{"compound": "ordered NiGe0.5Si0.5", "space_group": "Pmc21, orthorhombic", "method": "PBEsol", "density of electronic states g(E) within roughly 0.2 eV on either side of the Fermi level [states/eV per atom]": 0.274}
{"compound": "MoSSe", "space_group": "P-3m1, trigonal", "system": "2D slab, number of layers: 5", "method": "optB88-vdW", "remark": "doubtful", "electron affinity χ [eV]": 4.91}
{"compound": "RuCuAl4", "space_group": "I422, tetragonal", "system": "(100) facet, 9.0 Å thick", "method": "PET-OMat-S (machine-learned potential)", "γ_surf [J m-2]": 1.56}
{"compound": "GaAlPAs", "space_group": "Pmm2, orthorhombic", "system": "neutral P vacancy (V_P) (site 2 of 3), supercell size: 24 atoms, reference: pure elements", "method": "PBEsol", "remark": "doubtful: the cells may differ in a second way, such as a distortion that only some of them made, so their differences needn't come from the stated change", "formation energy E_f [eV]": 3.28}
{"compound": "silver sulfide", "space_group": "Cmcm, orthorhombic", "system": "(010) facet, 13.9 Å thick", "method": "HSE06@PBE", "theoretical bandgap energy [eV]": 2.44, "measured": "bulk Ag2S (P21/c): band gap = 0.92 eV"}
{"compound": "AlInB2N4", "space_group": "Cm", "method": "LDA", "hole conductivity effective mass (directional harmonic mean) [mₑ]": 0.964}
{"compound": "WSSe", "space_group": "Cm, monoclinic", "system": "2D slab, 1-layer slab", "method": "PBE", "remark": "doubtful: the result may have an error that comes from the set-up or the analysis", "effective mass of electrons [mₑ]": 0.46}
{"compound": "Cs2TiCl3Br3", "space_group": "R3m, rhombohedral", "method": "PBEsol", "hole conductivity effective mass (directional harmonic mean) [mₑ]": 1.046, "G_VRH [GPa]": 6.05, "Hill Young's modulus EH [GPa]": 15.38, "C11 [GPa]": 20.25, "C12 [GPa]": 7.24}
{"compound": "Sc4AlN5", "space_group": "C2/m", "system": "(100) surface, 9.0 Å film", "method": "r2SCAN", "work function [eV]": 3.26}
{"compound": "NaAuSe", "space_group": "P63/mmc, hexagonal", "system": "(11-20) facet, 6.6 Å thick", "method": "PBEsol", "VBM depth below vacuum [eV]": 5.15}
{"compound": "Ca2SbBr", "space_group": "P-6m2, hexagonal", "system": "(11-20) facet, 7.9 Å thick", "method": "HSE06@PBE", "theoretical bandgap energy [eV]": 1.82}
{"compound": "MgMn6Sn6", "space_group": "P6/mmm, hexagonal", "method": "PBEsol", "mean atomic volume [A^3/atom]": 16.8}
{"compound": "Pt3Pd2Ni3Si4", "space_group": "Pm, monoclinic", "system": "Si-site Ge (Ge_Si) (next to 2 Ni, 1 Pd and 4 Pt), 1/8 substitution", "method": "r2SCAN", "density of electronic states g(E) within roughly 0.4 eV on either side of the Fermi level [states/eV per atom]": 0.194}
{"compound": "CaF2-type platinum dialuminide", "system": "(111) facet, 17.0 Å thick", "method": "PET-OMat-S (machine-learned potential)", "γ_surf [J m-2]": 1.05}
{"compound": "Co3Pt2Ni3", "space_group": "P4mm, tetragonal", "system": "Co-site Zn (Zn_Co) (next to 4 Co, 4 Ni and 4 Pt), 16.7% Zn-doped", "method": "PBEsol", "density of electronic states g(E) within roughly 0.4 eV on either side of the Fermi level [states/eV per atom]": 1.202, "spin polarization ratio near the Fermi energy [%]": -47.41, "total magnetization of the cell [Bohr magnetons]": 13.55, "largest single-site spin moment (m_max) [Bohr magnetons]": 1.757}
{"compound": "Ge3SSeTe", "space_group": "P3m1, trigonal", "system": "(11-20) facet, 9.9 Å thick", "method": "HSE06", "VBM depth below vacuum [eV]": 4.90}
{"compound": "thallium(III) fluoride", "space_group": "R-3c, rhombohedral", "method": "PBE", "average ε∞": 3.032, "static refractive index n(0) averaged over directions": 1.741}
{"compound": "NbNO", "space_group": "I41md, tetragonal", "system": "(100) facet, 7.8 Å thick", "method": "PBEsol", "γ_surf [J m-2]": 0.80}
{"compound": "α-copper indium diselenide", "system": "neutral Se on the In site (Se_In), 32 atoms/cell", "method": "PBE", "average displacement of first-nearest-neighbor atoms away from the defect site [Å]": 0.072, "largest displacement magnitude among host-lattice atoms [Å]": 0.147}
{"compound": "Cd3Zn2S4Se", "space_group": "Cm, monoclinic", "system": "neutral S vacancy (V_S) (site 3 of 4), 30 atoms/cell", "method": "PBE", "average displacement of first-nearest-neighbor atoms away from the defect site [Å]": 0.100, "largest displacement magnitude among host-lattice atoms [Å]": 0.746}
{"compound": "Zn2CdHg3Te6", "space_group": "Cm, monoclinic", "system": "(010) facet, 20.1 Å thick", "method": "LDA", "γ_surf [J m-2]": 0.34}
{"compound": "Pb4SnSe4Te", "space_group": "Cm, monoclinic", "system": "neutral Te self-interstitial (Te_i), supercell size: 30 atoms, reference: pure elements", "method": "PET-OMat-S (machine-learned potential)", "formation energy E_f [eV]": 1.93}
{"compound": "LiScTe4", "space_group": "P21/c, monoclinic", "system": "(001) facet, 3.5 Å thick", "method": "PBEsol", "VBM depth below vacuum [eV]": 4.74}
{"compound": "Li2PdIn", "space_group": "F-43m, cubic", "system": "(110) facet, 8.9 Å thick", "method": "LDA", "work function [eV]": 3.89}
{"compound": "AgCdSb3", "space_group": "I4mm, tetragonal", "system": "2D slab, 1-layer slab", "method": "LDA", "density of electronic states g(E) within roughly 0.2 eV on either side of the Fermi level [states/eV per atom]": 0.375}
{"compound": "ordered Ge0.125Si0.875", "space_group": "Amm2, orthorhombic", "system": "Ge-site In (In_Ge), 1/4 substitution", "method": "PBEsol", "remark": "doubtful", "substitution energy E_sub [eV]": 1.24}
{"compound": "In2GaP2As", "space_group": "P3m1, trigonal", "system": "neutral In on the As site (In_As), supercell size: 24 atoms, reference: pure elements", "method": "WC", "remark": "doubtful: it includes the strain energy of another functional's geometry", "formation energy E_f [eV]": 1.63}
{"compound": "L12 Fe3Ni", "system": "(111) facet, 8.0 Å thick", "method": "PBEsol", "work function [eV]": 5.03}
{"compound": "Li5CuO2S", "space_group": "P4/mmm", "system": "N substituting for S, 1 in 4", "method": "PBE", "substitution energy E_sub [eV]": 4.66}
{"compound": "ordered AlP0.5Sb0.5", "space_group": "P3m1, trigonal", "system": "P-site Si (Si_P), 25% Si-doped", "method": "PBEsol", "unit cell dimension a [Å]": 4.064, "lattice constant c [Å]": 6.915, "avg. dopant–NN distance (4 neighbors) [Å]": 2.419, "ΔV/V (per-atom volumes) [%]": 0.585}
{"compound": "cubic perovskite SrFeO3", "space_group": "Pm-3m", "system": "La substituting for Sr, 25% La", "method": "PBE", "density of electronic states g(E) within roughly 0.4 eV on either side of the Fermi level [states/eV per atom]": 0.296, "spin polarization ratio near the Fermi energy [%]": -42.88, "total magnetization of the cell [Bohr magnetons]": 13.42, "largest single-site spin moment (m_max) [Bohr magnetons]": 2.811}
{"compound": "SnSSe", "space_group": "Cm, monoclinic", "system": "2D slab, 1-layer slab", "method": "r2SCAN+D3(BJ)", "nearest-neighbor distance averaged over all atoms [Å]": 2.615, "z_max − z_min of the atomic positions [Å]": 3.271, "unit cell dimension a [Å]": 3.741, "lattice parameter b [Å]": 19.39}